Crystal	Symmetry	Case	Method	Result
Bi3AsTe6	R3m	-	the study of doping limits (r2SCAN+rVV10, against HSE06's band edges)	E_CBM − E_pin for n-type doping 0.12 eV; p-type Fermi-level pinning energy above the valence-band maximum 0.11 eV
Cs2AgLaCl6	Fm-3m	-	DD-RSH-CAM with spin-orbit coupling	calculated energy gap 7.26 eV
Sn5O8	P2_1/c	-	HSE06 hybrid DFT	calculated energy gap 1.45 eV
BaHfN2	P6_3/mmc	-	r2SCAN+rVV10	volume per atom 15.3 Å^3/atom
TiV2MoO10	Pmn2_1	-	r2SCAN+U	volume per atom 15.7 Å^3/atom
Tm6ZnSb2	P-62m	-	DFT (PBEsol)	volume per atom 25.3 Å^3/atom
KHfO(AsO4)	Pna2_1	(011) slab	r2SCAN meta-GGA	surface formation energy 0.89 J m⁻²
Hg10TcSiSe4S8	P1	(10-1) surface	r2SCAN+rVV10	surface formation energy 0.28 J m⁻²
MgIn10Se10S6	P2/m	-	r2SCAN+rVV10	volume per atom 24.9 Å^3/atom
antifluorite Li2Te	-	-	r2SCAN, over all directions	CBM effective mass 0.36 m0
Mo4PdAuN2(001) surface	P2/m	-	r2SCAN meta-GGA	surface formation energy 1.28 J m⁻²
KLaCuH5	Ama2	-	r2SCAN meta-GGA	formation energy from the elements -0.41 eV/atom